amorphous Er0.6Ga0.4O1.5 on GaN / r²SCAN with hybrid band edges (remark: a learned potential made the glass; 4f levels left out) / valence band offset (VBO, barrier for holes) 1.208 eV
R-3m GeSb2Te4(0001) on I41/amd TiO2(101) / r²SCAN+rVV10 with HSE06 band edges / barrier height for holes going from GeSb2Te4 to TiO2 3.40 eV
CoSi2(001)/Si0.5Ge0.5(001) interface with S substituted for Ge or Si, impurity sheet density 1.62×10¹⁴ cm⁻² / DFT (r2SCAN) (remark: another sort of site lies lower; a nearly equal site gives another shift; the contact is strongly strained; a lone dopant may differ; an idealized interface; this method failed its lab check) / energy difference, bulk interstitial in Si0.5Ge0.5 minus principal interface site 1.77 eV / E_rel (Ge site, Si0.5Ge0.5 interior, main interface site = 0) 1.56 eV / E(Ge site, 7th Si0.5Ge0.5 atomic layer) − E(main interface site) 1.52 eV / site energy for Si-site substitution in the third atomic plane of Si0.5Ge0.5 (referenced to the main interfacial site) 1.17 eV / relative energy E_rel at the silicon site in the 1st atomic plane of Si0.5Ge0.5 (main interface site taken as zero) 0.45 eV / relative energy E_rel at the silicon site in the 1st atomic plane of CoSi2 (main interface site taken as zero) 0.00 eV
NdSF(001) (P4/nmm)/ZnPdF6(11-20) (R-3) interface / r²SCAN+rVV10 with HSE06 band edges (remark: 4f levels left out) / barrier height for holes going from NdSF to ZnPdF6 2.76 eV / barrier height for electrons going from ZnPdF6 to NdSF 0.91 eV
film of a-Y0.7Mg0.3O1.35 on GaN / r²SCAN with hybrid band edges (remark: a learned potential made the glass; this method failed a lab check: barrier for electrons) / conduction band offset (CBO, barrier for electrons) 1.364 eV
H as an interstitial at the interface of Mo(110) on 4H-SiC(0001), 1.22×10¹⁴ per cm² / DFT (r2SCAN) (remark: the contact is strongly strained; the reference site may not be converged; a lone dopant may differ; an idealized interface; this method failed its lab check on Si and Ge) / segregation energy from bulk 4H-SiC -2.97 eV / segregation energy from bulk Mo -0.88 eV / E_bulk(impurity in Mo) − E_bulk(impurity in 4H-SiC) -2.10 eV
Zn2V2O7(111) (C2/m)/LiNbO3(11-20) (R3c) interface / r²SCAN+rVV10 with HSE06 band edges / barrier height for holes going from Zn2V2O7 to LiNbO3 0.84 eV / barrier height for electrons going from LiNbO3 to Zn2V2O7 -0.74 eV
Pbca HfO2(010) on Im-3m Mo(100) / r²SCAN+rVV10 (remark: this method missed its lab check) / bulk static εr of the film material along the surface normal 22.4 / bulk ε∞ of the film material along the surface normal 4.88
Al in place of Si at the interface of PtSi(110) on Si(111), 1.3×10¹⁴ per cm² / hybrid DFT (HSE06) (remark: an idealized interface; the same calculation in r2SCAN failed its lab check) / segregation energy from bulk Si -2.05 eV / interfacial segregation energy relative to bulk PtSi 0.17 eV / impurity energy in bulk PtSi relative to bulk silicon -2.23 eV / ΔΦBn (doped − undoped) 0.08 eV
CaP(10-10) (P-62m)/CdTe(110) (F-43m) interface / r²SCAN+rVV10 with HSE06 band edges / barrier height for holes going from CaP to CdTe 0.86 eV / barrier height for electrons going from CdTe to CaP 0.59 eV
InP/In0.625Ga0.375As0.9375P0.0625 interface, (110) orientation, at the in-plane lattice constant of InP / HSE06+SOC / barrier height for electrons going from InP to In0.625Ga0.375As0.9375P0.0625 -0.317 eV / barrier height for holes going from InP to In0.625Ga0.375As0.9375P0.0625 -0.461 eV / calculated energy gap of InP 1.384 eV / calculated energy gap of In0.625Ga0.375As0.9375P0.0625 0.606 eV
amorphous SiO2/largely crystalline HfO2 with a mixed oxide layer of 75% Al and 25% Ce / r²SCAN with HSE06's opening (remark: a learned potential made the glass) / calculated energy gap of the slab 2.729 eV
ScAg on top of SiGe(001) / r²SCAN with HSE06 band edges (remark: this method failed its lab check) / Ec − EF at the interface 0.33 eV / EF − Ev at the interface 0.70 eV
NiGe on top of InGaAs2(110) / r²SCAN with HSE06 band edges (remark: this method failed a lab check: a barrier's change between two contacts on one III–V crystal; this method failed a lab check: a barrier's change between two nitrides or other such compounds on Si or Ge) / Ec − EF at the interface -0.07 eV / EF − Ev at the interface 0.59 eV
IrNi/a-ZrO2 / DFT (r2SCAN) (remark: a learned potential made the glass; this method failed a lab check: effective work function on HfO₂) / effective metal work function 4.654 eV
Ba3MgNb2O9(0001) (P-3m1) contacted by CuSe2(010) (Pnnm) / r²SCAN+rVV10 with HSE06 band edges (remark: this method failed a lab check: a barrier's change between two metals on one substrate) / Ec − EF at the interface 3.44 eV / EF − Ev at the interface 0.82 eV